SnIn5 (R32) by DFT (r2SCAN) => R(450 nm) 91 %, R(550 nm) 91 %, R(633 nm) 91 %, R(650 nm) 91 %
Ni8Sc3Ge (R3m) by DFT (r2SCAN) => R(450 nm) 58 %, R(550 nm) 58 %, R(633 nm) 60 %, R(650 nm) 61 %
HgAg2GeTe4 (I-42m) by r2SCAN+rVV10 => R(450 nm) 31 %, R(550 nm) 29 %, R(633 nm) 29 %, R(650 nm) 30 %
HfSiS (P4/nmm) by DFT (r2SCAN) => R(450 nm) 41 %, R(550 nm) 43 %, R(633 nm) 43 %, R(650 nm) 44 %
Pd2RhV2 (I4/mmm) by DFT (r2SCAN) => R(450 nm) 63 %, R(550 nm) 63 %, R(633 nm) 65 %, R(650 nm) 66 %
Pt2La3Ca2 (C2/m) by DFT (r2SCAN) => R(450 nm) 46 %, R(550 nm) 57 %, R(633 nm) 61 %, R(650 nm) 62 %
Ag5Ca6 (Immm) by DFT (r2SCAN) => R(450 nm) 60 %, R(550 nm) 67 %, R(633 nm) 70 %, R(650 nm) 71 %
ordered Hf0.75Ti0.25Al2 (R3m) by DFT (r2SCAN) => R(450 nm) 59 %, R(550 nm) 59 %, R(633 nm) 59 %, R(650 nm) 59 %
Ga2AgMg2 (C2/m) by DFT (r2SCAN) => R(450 nm) 73 %, R(550 nm) 68 %, R(633 nm) 64 %, R(650 nm) 64 %
InZn5 (P4/mmm) by DFT (r2SCAN) => R(450 nm) 87 %, R(550 nm) 82 %, R(633 nm) 82 %, R(650 nm) 83 %
NiMg2As2 (P63/mmc) by DFT (r2SCAN) => R(450 nm) 42 %, R(550 nm) 40 %, R(633 nm) 42 %, R(650 nm) 44 %
Ta5Ti5Ge6 (Amm2) by DFT (r2SCAN) => R(450 nm) 48 %, R(550 nm) 51 %, R(633 nm) 52 %, R(650 nm) 52 %
Al2RhNi (Pmma) by DFT (r2SCAN) => R(450 nm) 39 %, R(550 nm) 45 %, R(633 nm) 54 %, R(650 nm) 56 %
Zn4Au2Ag5 (C2/m) by DFT (r2SCAN) => R(450 nm) 65 %, R(550 nm) 73 %, R(633 nm) 86 %, R(650 nm) 87 %
Pt2Fe3 (I4/mmm) by DFT (r2SCAN) => R(450 nm) 59 %, R(550 nm) 61 %, R(633 nm) 59 %, R(650 nm) 58 %
ZrAsSe (P4/nmm) by DFT (r2SCAN) => R(450 nm) 44 %, R(550 nm) 40 %, R(633 nm) 41 %, R(650 nm) 41 %